With DFT (r2SCAN), we obtain for β-Na2U2O7 an energy offset between the first and second valence bands of 0.21 eV.

With DFT (r2SCAN), we obtain for Ra2CdB6O12 [R-3] an energy offset between the first and second valence bands of 0.05 eV.

With DFT (r2SCAN), we obtain for orthorhombic NaBiZn2F8 [No. 65] an energy offset between the first and second valence bands of 0.86 eV.

Calculations on triclinic C10H23NOZn [No. 2] with r2SCAN+rVV10 yield an energy offset between the first and second valence bands of 0.38 eV.

Calculations on NaI [Fm-3m] with r2SCAN+rVV10 yield an energy offset between the first and second valence bands of 0.00 eV.

With r2SCAN+rVV10, we obtain for monoclinic C19H18O [No. 5] an energy offset between the first and second valence bands of 0.09 eV.

Calculations on monoclinic C17H10BrNO4 [No. 4] with r2SCAN+rVV10 yield an energy offset between the first and second valence bands of 0.00 eV.

Calculations on orthorhombic C10H8N2O5 [No. 46] with r2SCAN+rVV10 yield an energy offset between the first and second valence bands of 0.04 eV.